First-principles data

Crystal; System; Functional; Remark; Result
1 ML H(fcc)/Ru(0001); "surface Ru atom (bonded to H and 9 Ru, and to O of the adsorbate; level with the adsorbate-free surface's top heavy atom) beside reacted O3 (split into H2O2 (with H2 from the slab, on Ru) and O (on Ru)), surface concentration Γ = 0.99 nm⁻²"; RPBE ΔSCF on r2SCAN+rVV10 geometries; other products may be lower; "binding energy E_b of the ruthenium 3d5/2 level with respect to the Fermi energy after calibration to one experimental line 280.02 eV; ΔBE(Ru 3d5/2) vs. the substrate peak 0.02 eV"
diamond cubic Si; substitutional C atom paired with the F interstitial, charge 0, spin 1/2, about Cs symmetry, nucleus: Si with 1 F at 1.83 Å, 1 C at 1.95 Å and 2 Si at 2.38 to 2.39 Å, with the most spin; r2SCAN on HSE06 geometries; "this charge is never the stable one; probably depends on the cell's size; the isotropic part lacks core polarization"; "isotropic HFCC of ²⁹Si -144 MHz; anisotropic ²⁹Si hyperfine constant b (A∥ = a + 2b) -18.9 MHz"